compound & space group & case & theory & result \\
\hline
RbMg4Sb3 & P4/mmm & at 2 GPa & r2SCAN & lowest zone-center optical phonon frequency (negative if imaginary) 56.39 cm^-1 \\
InAu$_3$Sc$_4$ & R$\bar{3}$m, rhombohedral & - & PET-OMat-S (machine-learned potential) & lowest zone-center optical phonon frequency (negative if imaginary) 22.69 cm^-1 \\
Zn2PbO4 & Fd-3m & on the lattice of Ni2PbO4 & SevenNet-0 (machine-learned potential) & lowest zone-center optical phonon frequency (negative if imaginary) 87.94 cm^-1 \\
Al$_4$RhCaSi$_2$ & P4/mmm, tetragonal & - & HSE06 & lowest zone-center optical phonon frequency (negative if imaginary) 102.6 cm^-1 \\
calcium ferrite-type In$_2$SrO$_4$ & - & +2.4% uniaxial strain parallel to [001] & r2SCAN & lowest zone-center optical phonon frequency (negative if imaginary) 69.55 cm^-1; orientationally averaged electronic relative permittivity ε$_r$,∞ 4.200; static refractive index n(0) averaged over directions 2.050 \\
Sn$_3$GeSi & R3m, rhombohedral & +3.6% [1$\bar{1}$00]/[0001] shear strain & PBEsol & lowest zone-center optical phonon frequency (negative if imaginary) 27.89 cm^-1 \\
Sc2HfInC & P4/mmm & +1% uniaxial strain along [110] & HSE06 & lowest zone-center optical phonon frequency (negative if imaginary) 121.8 cm^-1 \\
YK$_2$O$_6$Cl & Fm$\bar{3}$m, cubic & - & vdW-DF-cx & lowest zone-center optical phonon frequency (negative if imaginary) 152.1 cm^-1 \\
MoMgTeO$_6$ & P312, trigonal & lattice parameters set to MgMnTeO$_6$ values & PBEsol & lowest zone-center optical phonon frequency (negative if imaginary) -40.33 cm^-1 \\
SrLaPt2P2 & P-3m1 & - & PBEsol & lowest zone-center optical phonon frequency (negative if imaginary) 67.38 cm^-1; basal-plane ρ$_e$-ph at 300 K 14.09 μΩ cm; phonon contribution to the c-axis resistivity at 300 K 524.1 μΩ cm; electron-phonon coupling strength λ 0.273; electronic mean free path ℓ at 300 K 13.90 nm \\
Ti2CSi & P63/mmc & +1.5% biaxial strain in the (0001) plane & HISS & lowest zone-center optical phonon frequency (negative if imaginary) 125.3 cm^-1 \\
PbMg$_3$Se$_4$ & I$\bar{4}$2m, tetragonal & - & PBEsol & lowest zone-center optical phonon frequency (negative if imaginary) 48.35 cm^-1; orientationally averaged electronic relative permittivity ε$_r$,∞ 5.816; static refractive index n(0) averaged over directions 2.412; linear birefringence (e-ray index minus o-ray index) -0.064 \\